According to RPBE on rescaled r2SCAN geometries, cleavage along a (111) plane doped with As at Si sites in cubic CoSi₂ (cobalt disilicide) (Fm3̄m) (CaF2-type structure, As areal density 2.05 nm⁻² or 1 per 4 in-plane primitive cells, neutral supercell, cut between layers spaced 1.53 Å, Si outermost on both faces) (remark: not checked against measurements) has a change in relaxed cleavage energy per arsenic atom (energy of segregation from the crystal to the cleaved surface, negative means embrittlement) of -1.38 eV, a relaxed (W_sep − W_sep,pure)/W_sep,pure of -16.7 % and an ideal work of separation to form two relaxed surfaces of 2.19 J/m2.